- Sr6Pd2Au(10-10) slab (space group No. 162), top layer a half layer of Sr2Au, then Sr2Pd: DFT (r2SCAN) surface energy 0.6 J/m2
- triiron nitride(001) slab (space group No. 20), top layer a half layer of N, then 3 Fe: DFT (r2SCAN) surface energy 1.9 J/m2
- LiMgInMo3O12(001) slab (space group No. 2), top layer 3 O, then In: DFT (r2SCAN) surface energy 0.6 J/m2
- Pt5GaP(001) slab (space group No. 123), top layer a half layer of P, then 2 Pt: DFT (r2SCAN) surface energy 1.4 J/m2
- BaAu(001) slab (space group No. 62), top layer BaAu, then BaAu: DFT (r2SCAN) surface energy 0.5 J/m2
- RhRuS4(010) slab (space group No. 14), top layer 2 S, then RhRu: DFT (r2SCAN) surface energy 0.7 J/m2
- CaVO2(21-34) slab (space group No. 166), top layer CaVO2, then CaVO2: r2SCAN+U surface energy 1.5 J/m2
- Li2SnTeO6(100) slab (space group No. 34), top layer O, then 2 O: DFT (r2SCAN) surface energy 1.1 J/m2
- Gd2Ti4O11(001) slab (space group No. 15), top layer 2 O, then GdTiO: DFT (r2SCAN) surface energy 1.1 J/m2
- CaPtCuSi2(001) slab (space group No. 119), top layer a half layer of Ca, then Si: DFT (r2SCAN) surface energy 1.5 J/m2
- BaPt2Ga2(001) slab (space group No. 14), top layer a half layer of Ba, then Pt: DFT (r2SCAN) surface energy 0.9 J/m2
- MnCo(111) slab (space group No. 221), top layer a half layer of Co, then Mn: DFT (r2SCAN) surface energy 2.7 J/m2
- Heusler Ni2ZrGa(111) slab (space group No. 225), top layer a half layer of Ga, then Ni: DFT (r2SCAN) surface energy 2.0 J/m2
- NaSr3NbO6(01-12) slab (space group No. 167), top layer a half layer of NaSr, then O: DFT (r2SCAN) surface energy 1.1 J/m2
- barite-type lead sulphate(101) slab, top layer Pb, then 2 O: DFT (r2SCAN) surface energy 0.3 J/m2
- 12R-Cs2NaCrF6(01-12) slab, top layer Cs, then F: r2SCAN+U surface energy 0.3 J/m2